Simulation summary

Task: estimate the r²SCAN result for CaNi2Ge (Pmmn, orthorhombic).
Answer: average QTAIM atomic volume of Ca 14.6 Å^3, average QTAIM atomic volume of Ni 17.1 Å^3 and average QTAIM atomic volume of Ge 21.1 Å^3

Q: What does r²SCAN give for α′-Ag3In (Pm-3m)?
A: The average QTAIM atomic volume of Ag is 18.3 Å^3 and the average QTAIM atomic volume of In is 18.4 Å^3.

Task: estimate the r²SCAN result for SrAg2Zn2 (I4/mmm, tetragonal).
Answer: average QTAIM atomic volume of Sr 19.9 Å^3, average QTAIM atomic volume of Ag 24.5 Å^3 and average QTAIM atomic volume of Zn 19.6 Å^3

Q: What does r2SCAN+rVV10 give for Hg3SiO2F6 (P-3m1, trigonal)?
A: The average QTAIM atomic volume of Hg is 22.0 Å^3, the average QTAIM atomic volume of Si is 2.3 Å^3, the average QTAIM atomic volume of O is 15.2 Å^3 and the average QTAIM atomic volume of F is 13.8 Å^3.

Task: estimate the r²SCAN result for barium titanate (P2_1/m, monoclinic).
Answer: average QTAIM atomic volume of Ba 26.9 Å^3, average QTAIM atomic volume of Ti 7.8 Å^3 and average QTAIM atomic volume of O 17.8 Å^3

Task: estimate the r2SCAN+rVV10 result for Ba2UMg2As4 (C2/m).
Answer: average QTAIM atomic volume of Ba 28.5 Å^3, average QTAIM atomic volume of U 22.4 Å^3, average QTAIM atomic volume of Mg 6.5 Å^3 and average QTAIM atomic volume of As 38.7 Å^3

Task: estimate the r2SCAN+rVV10 result for Rb3UNp3S8 (R-3m).
Answer: average QTAIM atomic volume of Rb 28.5 Å^3, average QTAIM atomic volume of U 20.0 Å^3, average QTAIM atomic volume of Np 21.3 Å^3 and average QTAIM atomic volume of S 33.3 Å^3

Q: What does r²SCAN give for La6RhPd5 (Immm, orthorhombic)?
A: The average QTAIM atomic volume of La is 22.0 Å^3, the average QTAIM atomic volume of Rh is 27.1 Å^3 and the average QTAIM atomic volume of Pd is 26.6 Å^3.

Q: What does r²SCAN give for Ca2Ir2InAl3 (Cm, monoclinic)?
A: The average QTAIM atomic volume of Ca is 14.2 Å^3, the average QTAIM atomic volume of Ir is 37.1 Å^3, the average QTAIM atomic volume of In is 24.9 Å^3 and the average QTAIM atomic volume of Al is 12.3 Å^3.

Q: What does r2SCAN+rVV10 give for Ca5Sn3Br16 (Cm, monoclinic)?
A: The average QTAIM atomic volume of Ca is 13.8 Å^3, the average QTAIM atomic volume of Sn is 23.4 Å^3 and the average QTAIM atomic volume of Br is 41.2 Å^3.

Task: estimate the r²SCAN result for ScIr5P (P4/mmm, tetragonal).
Answer: average QTAIM atomic volume of Sc 8.7 Å^3, average QTAIM atomic volume of Ir 16.9 Å^3 and average QTAIM atomic volume of P 10.4 Å^3

Task: estimate the r²SCAN result for La2Ag5Zn5 (Pmmm).
Answer: average QTAIM atomic volume of La 24.0 Å^3, average QTAIM atomic volume of Ag 21.3 Å^3 and average QTAIM atomic volume of Zn 16.1 Å^3

Q: What does r²SCAN give for Pd8Sn2Se (C2/m, monoclinic)?
A: The average QTAIM atomic volume of Pd is 16.8 Å^3, the average QTAIM atomic volume of Sn is 15.8 Å^3 and the average QTAIM atomic volume of Se is 15.6 Å^3.

Task: estimate the r²SCAN result for Sr2Pd6AsTe (Pmmn, orthorhombic).
Answer: average QTAIM atomic volume of Sr 19.1 Å^3, average QTAIM atomic volume of Pd 22.0 Å^3, average QTAIM atomic volume of As 18.8 Å^3 and average QTAIM atomic volume of Te 26.4 Å^3

Task: estimate the r2SCAN+rVV10 result for Cu2NiGeTe4 (I-42m).
Answer: average QTAIM atomic volume of Cu 16.4 Å^3, average QTAIM atomic volume of Ni 16.1 Å^3, average QTAIM atomic volume of Ge 21.4 Å^3 and average QTAIM atomic volume of Te 33.2 Å^3

Q: What does r²SCAN give for Ti5Al2 (C2/m)?
A: The average QTAIM atomic volume of Ti is 14.9 Å^3 and the average QTAIM atomic volume of Al is 21.3 Å^3.

Q: What does r2SCAN+U give for Al4V2O9 (P-3c1, trigonal)?
A: The average QTAIM atomic volume of Al is 3.2 Å^3, the average QTAIM atomic volume of V is 7.8 Å^3 and the average QTAIM atomic volume of O is 12.0 Å^3.

Q: What does r²SCAN give for LuAsSe (Pnma, orthorhombic)?
A: The average QTAIM atomic volume of Lu is 14.1 Å^3, the average QTAIM atomic volume of As is 22.5 Å^3 and the average QTAIM atomic volume of Se is 27.1 Å^3.

Task: estimate the r²SCAN result for Y2Ir3CuP4 (P-4m2, tetragonal).
Answer: average QTAIM atomic volume of Y 14.4 Å^3, average QTAIM atomic volume of Ir 19.5 Å^3, average QTAIM atomic volume of Cu 12.3 Å^3 and average QTAIM atomic volume of P 15.3 Å^3

Q: What does r2SCAN+U give for Sr2Co(CO3)F5 (P21/c)?
A: The average QTAIM atomic volume of Sr is 16.4 Å^3, the average QTAIM atomic volume of Co is 6.9 Å^3, the average QTAIM atomic volume of C is 3.2 Å^3, the average QTAIM atomic volume of O is 14.7 Å^3 and the average QTAIM atomic volume of F is 13.4 Å^3.

Q: What does r²SCAN give for Sr2Au (Pnma, orthorhombic)?
A: The average QTAIM atomic volume of Sr is 24.7 Å^3 and the average QTAIM atomic volume of Au is 55.1 Å^3.

Q: What does r²SCAN give for TaRhZn (P6_3/mmc, hexagonal)?
A: The average QTAIM atomic volume of Ta is 14.3 Å^3, the average QTAIM atomic volume of Rh is 18.1 Å^3 and the average QTAIM atomic volume of Zn is 12.1 Å^3.

Q: What does r2SCAN+U give for CsRb2PuI8 (P2/m, monoclinic)?
A: The average QTAIM atomic volume of Cs is 44.5 Å^3, the average QTAIM atomic volume of Rb is 29.7 Å^3, the average QTAIM atomic volume of Pu is 21.6 Å^3 and the average QTAIM atomic volume of I is 52.9 Å^3.

Task: estimate the r2SCAN+U result for V6O7F5 (P1, triclinic).
Answer: average QTAIM atomic volume of V 7.9 Å^3, average QTAIM atomic volume of O 12.6 Å^3 and average QTAIM atomic volume of F 11.6 Å^3